First-principles data

We ran r²SCAN+rVV10 on the ligand transfer F* + TiCl4 → Cl* + TiFCl3, which hands Cl to a top Sn atom (originally bonded to 6 F) on SnF4(001) (1.65 nm² surface cell) and found that its chlorine-tin distance in the transition-state geometry, for the bond that forms is 2.84 Å, its titanium-fluorine distance in the transition-state geometry, for the bond that forms is 2.21 Å, its Ti-Cl separation at the saddle point (bond broken in the reaction) is 2.33 Å, its F-Sn separation at the saddle point (bond broken in the reaction) is 1.95 Å and its ν_imag of the transition state (lower bound) is 57 cm-1.